Simulation summary

When gaseous AuI (name: gold monoiodide) is calculated with binary-encounter-Bethe (BEB) theory on Hartree-Fock orbitals with an ωB97M-V threshold (remark: not checked against measurements; its ionization threshold is unsure; Hartree-Fock's electronic state may differ from DFT's), the σ_max (total electron-impact ionization) is 11.6 Å² and the E(σ_max) for electron-impact ionization is 60 eV.

When a Siᵢ center in rutile MgF₂ is calculated with DFT-HSE06 (remark: a lower state may be missing; a charge may not be stable; the host's gap may be too narrow; this method missed its lab check), the (-2/-3) thermodynamic transition level above the valence band edge is 9.41 eV and the (-2/-3) thermodynamic transition level below the conduction band edge is 0.06 eV.

When a Ga atom (bonded to 4 O at 1.83 to 1.86 Å) in low-density a-InGaZnO₄ (ρ = 4.75 g/cm³) (pristine, quenched model 3) is calculated with HSE06 on r2SCAN geometries (remark: such values missed their lab check; a learned potential made the glass), the ⁷¹Ga NMR quadrupolar coupling parameter C_Q is 16.2 MHz.

When B19 MoRh (Pmma, no. 51) is calculated with DFT-r2SCAN (remark: not checked against measurements; the phonons aren't converged; the lattice has imaginary phonons at 295 K in one or more functionals), the ρλ along the a axis at constant λ is 6.66 ×10⁻¹⁶ Ω m², the ρ₀λ product along b (constant mean free path approximation) is 5.27 ×10⁻¹⁶ Ω m², the c-axis ρ₀λ figure of merit in the constant-mean-free-path approximation is 7.49 ×10⁻¹⁶ Ω m² and the product of bulk resistivity and electron mean free path, averaged over current directions, with constant mean free path is 6.33 ×10⁻¹⁶ Ω m².

When a pair of neutral Cd atoms in vacuum (collision treated classically, repulsive wall only, lowest state found, as a function of relative translational energy) is calculated with scalar-relativistic r2SCAN (remark: not checked against measurements), the transport cross section at 100 eV is 5.45 Å², the transport cross section at 300 eV is 3.50 Å², the transport cross section at 1000 eV is 1.94 Å² and the transport cross section at 3000 eV is 1.07 Å².

When a Zn atom (with a share of the trapped electrons; neighbours O at 1.99, 1.99 and 2.17 Å; nearest metal Ga at 2.51 Å; 1.54 Å from the defect) at an O vacancy (charge 0; the missing O was bonded to 1 Ga and 2 Zn; nearest metals Zn at 1.5 Å, Ga at 1.6 Å, Zn at 1.8 Å, Zn at 3.4 Å and In at 3.6 Å) in amorphous In-Ga-Zn-O (In:Ga:Zn = 1:1:4) is calculated with HSE06 ΔSCF on r2SCAN geometries (remark: not checked against measurements; a learned potential made the glass), the Zn 2p binding energy relative to the average for zinc in the defect-free film is 0.10 eV.

When tetrakis(dimethylamido)hafnium adsorbed on a full inhibitor layer of ethanol (bound by EtOH → C2H5O* + ½ H2; 6.7 per nm²) on clean TiN (100) facet (1.78 nm² surface unit cell) is calculated with optB88-vdW//r2SCAN+rVV10 (remark: not checked against measurements), the molecular ΔE_ads (negative for binding) is -0.76 eV.

When a surface Ru atom (bonded to 2 H and 9 Ru; 1.2 Å below the adsorbate-free surface's top heavy atom) beside intact adsorbed H2 on Ru(0001), with a quarter layer of O in hcp hollows (2×2) (coverage 0.99 per nm²) is calculated with PBEsol ΔSCF on r2SCAN+rVV10 geometries (remark: partly dissociated, with a bond stretched by over 18%), the Ru 3d5/2 BE (vs. E_F, one-point calibration to experiment) is 279.69 eV and the Ru 3d5/2 CLS relative to the substrate component is -0.30 eV.

When Al(CH₃)₂Cl* + CuCl* -> Al(CH₃)₂Cl₂* + Cu* on Al-terminated θ-CuAl₂ (001) is calculated with r2SCAN+rVV10//rev-vdW-DF2 (remark: the same calculation in rev-vdW-DF2 missed its lab check; further bonds break past the saddle), the ΔE‡ from the separately adsorbed reactants is 0.47 eV.

We ran DFT-r2SCAN on the Σ35 (513)[11-2] symmetric tilt grain boundary in fluorite NiSi2 (remark: not checked against measurements; a lower structure may exist) and found that its E_GB is 0.938 J m-2 and its volume expansion per unit grain boundary area is 0.23 Å.

We ran DFT-HSE06 on a Nᵢ center in 2H-WS₂ (Δμ_i = 0 for all elements, relative to the elemental phases) (remark: a lower state may be missing; not checked against measurements) and found that its formation energy ΔE_f with the Fermi level at the center of the bandgap is 3.00 eV, its thermodynamically stable charge state at E_F = E_VBM + E_g/2 is -1 e, its E_form at the VBM (q = 0) is 3.13 eV and its E_form at the VBM (q = -1) is 3.80 eV.

We ran r2SCAN+rVV10 on a vacuum-separated Hf₀.₅Zr₀.₅O₂ (101) slab containing 5 cation planes and constructed from the tetragonal structure (space group P42/nmc) (Miller indices referred to a 3.6 × 3.6 × 5.2 Å cell, alternating Hf and Zr planes, 1 O each replaced by 2 Cl per surface per 45 Å² cell) (remark: not checked against measurements) and found that its mean Bader charge of the cations in cation layer 1, counted inward from the surface and averaged over the two faces is 2.63 e, its mean Bader charge of the cations in cation layer 2, counted inward from the surface and averaged over the two faces is 2.68 e and its mean Bader charge of the cations in cation layer 3, counted inward from the surface and averaged over the two faces is 2.68 e.